DFT results

crystal  space group  system  functional  calculated Eg [eV]
GaAuSe2  P-4m2  on the lattice of AgGaSe2  r2SCAN+D4  0.00